Computed values

compound; system; functional; remark; result
(110)-oriented Si with H surface termination; band of the bend of SiH bonded to Ge and two Si (2 modes per cell) at the reacting site after the step H* + H* → H2(g) (at two bonded surface atoms (Si-H and Ge-H)), cell covering 1.3 square nanometres; r2SCAN+rVV10; "not checked against measurements; this method's intensities are noisy on Si and Ge, and weak ones by twofold or more; the product may have lower forms"; infrared intensity (per cell, field normal to the surface) 1.3 km/mol
hydroxylated m-HfO2(-111) (2.3 terminal OH and 2.3 μ-OH per nm²); "band of the O-H stretch of hydrogen-bonded OH bonded to two Hf (the higher in wavenumber of 2 such; one mode per cell) at the reacting site after the step O-H* + WF6 → O-WF5* + HF, cell covering 1.3 square nanometres"; PBEsol; "not checked against measurements; the product may have lower forms; rough, from few k-points"; infrared intensity (per cell, summed over both in-plane directions) 1200 km/mol
bare ruthenium (0001) substrate; "band of the C-H stretch of CH bonded to two C and Ru (the higher in wavenumber of 2 such; 3 modes per cell) at the reacting site after the step aniline → NHPh* + H* (aniline dissociates at a bond to H), cell covering 1.0 square nanometres"; PBEsol; "not checked against measurements; the product may have lower forms"; infrared intensity (per cell, field normal to the surface) 0.1 km/mol
β-Si3N4(0001) surface terminated with 6.0 NH2 and 6.0 NH per nm²; "band of the antisymmetric C-H stretch of CH3 bonded to N (the lower in wavenumber of 2 such; 2 modes per cell) at the reacting site after the step N-H* + Hf(NEtMe)4 → N-Hf(NEtMe)3* + HNEtMe, cell covering 1.5 square nanometres"; rev-vdW-DF2; "not checked against measurements; the product may have lower forms"; infrared intensity (per cell, field normal to the surface) 36 km/mol
amorphous SiO2 surface with 4.1 OH groups per nm²; band of the O-H stretch of OH bonded to Si (2 modes per cell) at the reacting site before the step O-H* + Si2Cl6 → O-Si(SiCl3)Cl2* + HCl (SiCl3 = trichlorosilyl), cell covering 1.5 square nanometres; PBEsol; "not checked against measurements; one small patch, and a learned potential made the glass"; infrared intensity (per cell, field normal to the surface) 67 km/mol
ZB ZnS(110) at a coverage of 1 H2S per top-layer Zn (2/3 as H2S*, 1/3 as SH* + H*); "band of the S-H stretch of SH2 bonded to Zn (the 2nd highest in wavenumber of 6 such; 3 modes per cell), cell covering 1.2 square nanometres"; r2SCAN+rVV10; not checked against measurements; infrared intensity (per cell, field normal to the surface) 16 km/mol
fluorinated α-Al2O3(0001), with 15.3 bridging F per nm²; "band of the skeletal bend at Al bonded to three F and three O (mixed with the symmetric Al-F stretch of F bonded to two Al; motion of the slab's own bonds; one mode per cell), cell covering 1.4 square nanometres"; PBEsol; "not checked against measurements; less sure, as it couples to atoms that were held"; infrared intensity (per cell, field normal to the surface) 660 km/mol
AlN(0001) with Al on-top site coverages θ(OH) = 0.75 and θ(H2O) = 0.25; "band of the O-H stretch of weakly hydrogen-bonded OH bonded to Al (the lower in wavenumber of 2 such; 5 modes per cell), cell covering 1.0 square nanometres"; PBEsol; "not checked against measurements; the slab has an unscreened polarization field"; infrared intensity (per cell, field normal to the surface) 31 km/mol
Ge(100)-(2×1), with one OH and one H on each dimer, and every OH on the same side of the row; band of the bend of GeH bonded to three Ge (2 modes per cell) at the reacting site after the step O-H* + MoO2Cl2 → O-MoO2Cl* + HCl, 1.3 nm² cell; PBEsol; "not checked against measurements; the product may have lower forms"; infrared intensity (per cell, field normal to the surface) 0.1 km/mol
clean GaN(10-10); band of the torsion of OH bonded to Ga (one mode per cell) at the reacting site after the step H2O(g) → OH* + H* (at two bonded surface atoms (bare Ga and bare N)), cell covering 1.3 square nanometres; PBEsol; "not checked against measurements; the product may have lower forms; rough, from few k-points"; infrared intensity (per cell, summed over both in-plane directions) 110 km/mol
otherwise H-covered 4H-SiC(000-1) with bilayer steps; "band of the antisymmetric Si-H stretch of SiH3 bonded to Si (one mode per cell) at the reacting site after the step SiH4(g) → SiH3* + H* (at an atom of a step's edge and the lower terrace's nearest (bare Si and bare C); with very narrow terraces), 2.6 nm² cell"; PBEsol; "not checked against measurements; the product may have lower forms"; infrared intensity (per cell, field normal to the surface) 0.0 km/mol
hydroxylated wurtzite ZnO(10-10) slab bearing 3.0 terminal OH groups, 3.0 bridging OH groups and 3.0 H2O molecules per square nanometer; "band of the Zn-O stretch of OH2 bonded to Zn (mixed with the skeletal bend at Zn bonded to four O; 4 modes per cell), cell covering 1.3 square nanometres"; PBEsol; "not checked against measurements; rough, from few k-points"; infrared intensity (per cell, summed over both in-plane directions) 170 km/mol